Simulation summary

[r²SCAN] Br3Ca4KP2 in R-3m, No. 166: net magnetization = 0.00 μB per atom
[r²SCAN] AgAu2NaO6Ti2 in C2/m, No. 12: net magnetization = 0.00 μB per atom
[r²SCAN] Lu2O7Zr2 in C2/m, No. 12: net magnetization = 0.00 μB per atom
[r2SCAN+rVV10] F5RbSi in P-3m1, No. 164: net magnetization = 0.00 μB per atom
[r2SCAN+rVV10] CdCuLiSe4Si in P21/c, No. 14: net magnetization = 0.00 μB per atom
[r²SCAN] Co16Al14SiB in Cm: net magnetization = 0.00 μB per atom
[r²SCAN] CsN9W6 in P-62m, No. 189: net magnetization = 0.00 μB per atom
[r2SCAN+rVV10] La2Ru in I4/mmm: net magnetization = 0.00 μB per atom
[r²SCAN] Mg21Ta10N30 in P1: net magnetization = 0.00 μB per atom
[r²SCAN] Hf2HgLuN2 in P63/mmc, No. 194: net magnetization = 0.00 μB per atom
[r2SCAN+rVV10] As2Ge3Te6 in R-3m, No. 166: net magnetization = 0.00 μB per atom
[r2SCAN+rVV10] defect chalcopyrite cadmium thioaluminate: net magnetization = 0.00 μB per atom